Computed values

## D022 TaPd3 (I4/mmm, No. 139), neutral Vac_Pd
r²SCAN with the RPA's correction results
palladium vacancy energy E_vac with the random-phase approximation (RPA) correction: 2.28 eV

## Pd2Ag (I4/mmm, No. 139), neutral Vac_Pd
r²SCAN with the RPA's correction results
palladium vacancy energy E_vac with the random-phase approximation (RPA) correction: 1.58 eV